{"formula": "Cu", "sg": "Fm-3m", "case": "free-standing 0.45 nm diameter [100] nanowire, 5 atoms per repeat", "xc": "RPBE on rescaled r2SCAN geometries", "remark": "this method missed its lab check on elements' work functions", "work function [eV]": 4.11}
{"formula": "cyclopentadienyl (Cp) adlayer on Mo(110)", "case": "slab cell with a surface area of 1.75 nm²", "xc": "rev-vdW-DF2", "work function at a coverage of 4.0 per nm² [eV]": 3.76, "mean Bader charge per adsorbate at 4.0 per nm² [e]": -1.01}
{"formula": "MoSi2", "sg": "I4/mmm", "case": "freestanding [100]-oriented nanowire, 0.56 nm in diameter,, 6-atom Mo2Si4 repeat unit", "xc": "PBEsol on rescaled r2SCAN geometries", "remark": "this method missed its lab check on elements' work functions; partly reconstructed from the ideal cut", "work function [eV]": 4.29}
{"formula": "Au on Re(0001) in pseudomorphic registry", "case": "θ = 2 ML", "xc": "r2SCAN+rVV10", "work function [eV]": 5.27, "min. distance, first deposited layer to substrate rhenium atoms [Å]": 2.89, "q_Bader per atom (first layer) [e]": -0.14, "top-layer spin magnetic moment per atom (Hirshfeld, absolute value) [Bohr magnetons]": 0.00, "d-band centre of the outermost atomic layer, referenced to the Fermi energy [eV]": -3.94}